Calculated properties

low-density a-InGaZnO4 model with ρ = 5.53 g·cm⁻³, Zn atom (bonded to 4 O; 3.62 Å from the defect) at interstitial H (charge -1; as H on metal; nearest metals In at 1.9 Å, In at 2.0 Å, Zn at 2.2 Å, Ga at 3.2 Å and Zn at 3.3 Å) by DFT (r2SCAN) (remark: such values missed their lab check; a learned potential made the glass; usually not the lowest form at this charge) -> ⁶⁷Zn NMR quadrupolar coupling parameter C_Q 29.1 MHz, quadrupolar asymmetry parameter ηQ 0.62